Computed values

* O vacancy near the interface of orthorhombic Hf0.5Zr0.5O2(100) on amorphous Al2O3, at a depth of 5.1 Å in amorphous Al2O3 from interface 2, 3-fold coordinated by Al: HISS (remark: one site in one model; shallow levels aren't counted; a lower structure may be missing) lowest-energy charge state with the Fermi level at the valence-band maximum of orthorhombic Hf0.5Zr0.5O2 2 e, most stable charge state for EF at the conduction band minimum of orthorhombic Hf0.5Zr0.5O2 0.00 e